Computed values

## ordered Ga0.8Al0.2P in Imm2, (100) face, 3.9-Å-thick slab
DFT (PBE) results
VBM depth below vacuum: 5.68 eV

## TiTaWMo in Cmm2, (010) face, 4.5-Å-thick slab
DFT (PBE) results
calculated band gap: 0.00 eV

## Sr2TiSnO6 in Fm-3m
DFT (PBE) results
highest zone-center phonon frequency of the computed cell: 789.0 cm⁻¹

## ordered In0.6Ga0.4P0.2As0.8 in R3m, (11-20) face, 4.2-Å-thick slab
PET-OMat-S (machine-learned potential) results
E_surf: 0.39 J m⁻²

## InGa4AlSb6 in Pm
SevenNet-0 (machine-learned potential) results
formation enthalpy: -0.14 eV per atom

## Mg2PtSi in P63/mmc, (10-10) face, 3.7-Å-thick slab
DFT (PBE) results
remark: doubtful: it includes the strain energy of another functional's geometry
E_surf: 1.20 J m⁻²

## ordered Ge2.5Si0.5N4 in I-4, neutral Ge vacancy defect (Vac(Ge)) (site 1 of 2), 28-atom cell, chemical potentials of the pure elements
DFT (PBE) results
remark: doubtful: it includes the strain energy of another functional's geometry
ΔEf: 7.15 eV

## Ti3MnO8 in P63mc, vanadium dopant on a Ti site, substituted fraction x = 1/6
B3LYP results
remark: doubtful
calculated largest spacing between adjacent energy levels near the Fermi level: 2.176 eV

## MnP-type nickel germanide
WC results
remark: doubtful: it includes the strain energy of another functional's geometry
formation enthalpy: -0.35 eV per atom

## Al4Sb3N in P-43m
TPSS results
cell volume per atom: 23.3 A^3/atom

## NiCuAl2 in P4/mmm, (110) surface, 6.2 Å film
DFT-LDA results
average DOS within approximately ±0.2 eV of the Fermi level: 0.389 states/eV per atom

## ordered Ta0.5Nb0.5WSe4 in Pmm2
DFT-LDA results
average DOS within approximately ±0.4 eV of the Fermi level: 0.359 states/eV per atom